[r2SCAN+rVV10] BiAlO₃ in its defect-pyrochlore form, stress-free, space group Cc (remark: not checked against measurements; the defect-pyrochlore cell's phonons weren't tested): lattice constant along the shortest axis = 8.488 Å, second-largest lattice parameter = 10.614 Å, longest lattice parameter = 11.624 Å, volume per formula unit = 65.42 Å^3, Δr_max from ideal atomic positions = 1.80 Å
[r2SCAN+rVV10] bare wurtzite ZnO(101̄0) surface, surface Zn atom (bonded to 3 O, and to N of the adsorbate; 0.1 Å below the adsorbate-free surface's top heavy atom; one of 2 alike) beside the adsorbed product of the step Hf(NEtMe)4 → Hf(NEtMe)3* + NEtMe*, coverage 0.75 per nm² (remark: the product may have lower forms): min. Zn-O bond distance = 1.94 Å, largest bonded Zn–O distance = 2.03 Å, substrate–adsorbate bond distance d(Zn–N) = 2.05 Å